DFT results

At the GGA-PBE level, the (0 1 0) Lu2Sc3N5 surface (#71) (4.6 Å film) shows a calculated minimum vertical band gap of 0.595 eV.

At the GGA-PBEsol level, In4P3N (#215) shows a highest Γ-point phonon frequency of the simulation cell of 428.6 1/cm and a mixing energy relative to InP and InN in the F-43m structure of 95.88 meV per atom.

According to GGA-PBE, the (1 0 0) Ga2AlAs3 surface (#119) (4.1 Å film) has an average distance from each atom to its closest neighbor of 2.430 angstrom, a film thickness measured between the outermost atomic centers of 2.861 angstrom and a separation of the closest pair of atoms of 2.421 angstrom.

According to GGA-PBEsol, the (1 0 0) NbWMoSi6 surface (#42) (6.8 Å film) has an average distance from each atom to its closest neighbor of 2.558 angstrom, a film thickness measured between the outermost atomic centers of 4.661 angstrom and a separation of the closest pair of atoms of 2.503 angstrom.

At the r²SCAN level, Zr5CN4 (C2/m) shows a unit-cell edge length a of 10.81 angstrom, a b-axis length of 3.265 angstrom and a lattice parameter c of 7.991 angstrom.

At the GGA-PBEsol level, the (0 1 0) Fe3Co surface (#65) (4.0 Å film) shows an average distance from each atom to its closest neighbor of 2.356 angstrom, a film thickness measured between the outermost atomic centers of 1.942 angstrom and a separation of the closest pair of atoms of 2.291 angstrom.

At the PET-OMAD-S (machine-learned potential) level, a neutral Be antisite on the Al site in Be4CuAl (#8) (under -4.5% of biaxial strain in the (110) plane, 36-atom cell, from the pure elements) shows a formation energy E_f of -0.1 eV.

At the HSE06@PBE level, the (010) surface of CaF2 (Pnma) (7.1 Å film) shows a conduction band minimum below the vacuum level of 1.0 eV.